Calculated properties

When monoclinic In4GaAlSb6 (C2, #5) is calculated with HISS, the DOS within ~0.4 eV of EF is 0.332 states/eV per atom.
When a neutral C vacancy (site 2 of 3) in TaNb4C5 (R-3m) (40-atom cell, from the pure elements) is calculated with PBEsol, the formation energy E_f is 0.30 eV.
When Au substituting for Ni (next to 4 Mo and 8 Pt) in MoPt4Ni3 (C2/m) (1 in 12) is calculated with PBEsol (remark: doubtful: it relaxed to a cell whose proportions differ from the given one's by over 8%), the ΔE_sub is 1.19 eV.
We ran PBEsol on the (100) surface plane of monoclinic In3Ga2Sn2 (C2/m, #12) (10.2 Å thick layer) and found that its work function φ is 4.05 eV.
When a Hf substitutional on Ti (next to 7 Al and 7 Ti) in rhombohedral Ti3Al2 (R-3m, #166) (substitution level 1/21) is calculated with r2SCAN, the a-axis lattice constant is 4.497 Å, the unit-cell parameter c is 14.26 Å, the ⟨dNN⟩ (dopant site, 14-fold coordination) is 3.000 Å and the relative change in volume per atom is 0.889 %.
We ran r2SCAN on B24AuSi7 (Cm) (close pair) (remark: doubtful: the moment doesn't fit the electron count, so bands are partly filled on this k-mesh) and found that its net μ_spin per cell is 0.962 μ_B and its maximum site-projected spin moment is 0.088 μ_B.
When the (101) surface plane of tetragonal Y3ScAg2 (P4/mmm, #123) (17.0 Å thick layer) is calculated with PBEsol, the work function φ is 3.44 eV.
We ran PET-OMat-S (machine-learned potential) on monoclinic Mn2Cr3WB8 (C2, #5) and found that its Voigt–Reuss–Hill shear modulus is 158.5 GPa, its VRH Young's modulus is 396.9 GPa, its max. Γ phonon freq. (computed cell) is 922.3 cm⁻¹, its mixing energy relative to MnCr2B4 and MnW2B4 in the Immm structure is 14.43 meV atom⁻¹, its ν (Hill average) is 0.252 and its longitudinal sound velocity vl (polycrystalline) is 7.928 km s⁻¹.
We ran AK13 on V substituting for Ag in chalcopyrite AgAlSe2 (I-42d) (25% V) and found that its net μ_spin per cell is 4 μ_B and its maximum site-projected spin moment is 3.140 μ_B.
We ran PBEsol on the (100) surface plane of tetragonal SrTe3 (P-42_1m, #113) (15.5 Å thick layer) and found that its γ_surf is 0.20 J/m².
When AgSn5 (Fmmm) is calculated with LDA, the DOS within ~0.4 eV of EF is 0.451 states/eV per atom.
We ran HSE06 on tetragonal Ru2Rh3CoAl6 (I4/mmm, #139) (remark: doubtful) and found that its DOS within ~0.4 eV of EF is 0.192 states/eV per atom.
When a neutral Pt vacancy (site 2 of 3) in TiPt3SSe7 (Cm) (24-atom cell, from the pure elements) is calculated with SevenNet-0+D3(BJ) (machine-learned potential), the formation energy E_f is 1.90 eV.
When the (110) surface plane of cubic YPtPdIn (F-43m, #216) (7.1 Å thick layer) is calculated with r2SCAN, the mean nearest-neighbour distance is 2.808 Å, the slab thickness between the outermost nuclei is 4.931 Å and the minimum distance between any two atoms is 2.737 Å.
We ran HSE06 on the (001) surface plane of orthorhombic Mn5Ga6 (Immm, #71) (11.8 Å thick layer) and found that its DOS within ~0.2 eV of EF is 0.344 states/eV per atom, its spin polarisation near the Fermi level is -27.17 % and its maximum site-projected spin moment is 4.253 μ_B.
We ran SCAN+rVV10 on a neutral Ta vacancy in TaAl (P63/mmc) (36-atom cell, Ta-rich) (remark: doubtful: it includes the strain energy of another functional's geometry) and found that its formation energy E_f is 3.49 eV.
When trigonal CsCaSbBr6 (P312, #149) is calculated with HSEsol, the calculated widest band gap in the vicinity of the Fermi level is 3.837 eV and the calculated energy gap between occupied and unoccupied states is 3.837 eV.
We ran evGW0@r2SCAN on trigonal BaMnZnF6 (P312, #149) and found that its calculated widest band gap in the vicinity of the Fermi level is 6.505 eV and its calculated energy gap between occupied and unoccupied states is 6.505 eV.
We ran MACE-MPA-0 (machine-learned potential) on orthorhombic TiCoAl (Cmcm, #63) and found that its cell volume per atom is 13.9 Å^3/atom.
When the (101) surface plane of tetragonal Sc5CuZn4 (P4/mmm, #123) (9.6 Å thick layer) is calculated with optPBE-vdW (remark: doubtful: it includes the strain energy of another functional's geometry), the γ_surf is 1.57 J/m².
We ran r2SCAN on orthorhombic Sr2SnSb2 (Cmc2_1, #36) and found that its heat of formation is -0.89 eV/atom.
We ran DSH on Bi substituting for Pb in CsPbBr3 (R-3c) (1 in 6) (remark: doubtful) and found that its net μ_spin per cell is 0.500 μ_B and its maximum site-projected spin moment is 0.129 μ_B.
When the neutral Hg vacancy in rhombohedral HgMnF6 (R-3, #148) (cell size N_atoms = 32) is calculated with MS-PBEl, the net μ_spin per cell is 10 μ_B and the maximum site-projected spin moment is 2.719 μ_B.
We ran LDA on rhombohedral Cs2Rb3CuSb2 (R3m, #160) and found that its calculated band gap is 0.58 eV.
We ran r2SCAN on a Pd substitutional on Rh in cubic ZrRh3B (Pm-3m, #221) (substitution level 1/24) and found that its calculated energy gap between occupied and unoccupied states is 0.000 eV.
When a Cl substitutional on Se (site 1 of 3) in triclinic K2GeSe3 (P-1, #2) (substitution level 1/18) is calculated with HSE06, the a-axis lattice constant is 6.887 Å, the lattice parameter b is 7.624 Å, the unit-cell parameter c is 8.695 Å, the mean distance between the dopant and the closest atom is 3.016 Å and the relative change in volume per atom is -0.187 %.
We ran LDA on cubic Si4Sn3Ge (P-43m, #215) and found that its heat of formation is 0.13 eV/atom.
When rhombohedral FeNi6 (R-3, #148) is calculated with PBEsol, the compression modulus is 227 GPa.
When monoclinic TaNbPdS6 (Cm, #8) is calculated with HSE06+D3(BJ), the heat of formation is -1.07 eV/atom.
We ran evGW0@r2SCAN on triclinic Mg2MnI3Br3 (P1, #1) and found that its calculated band gap is 5.24 eV.
We ran HSE06 on the (11-20) surface of FePt2Au (R-3m) (4.1 Å film) and found that its DOS within ~0.2 eV of EF is 0.357 states/eV per atom, its spin polarisation near the Fermi level is -1.69 % and its maximum site-projected spin moment is 3.498 μ_B.
We ran r2SCAN on a Zn substitutional on Ga (next to 1 Ga and 3 Te) in a sheet of Ga2TeS (substitution level 1/18) (remark: doubtful) and found that its work function φ is 5.13 eV.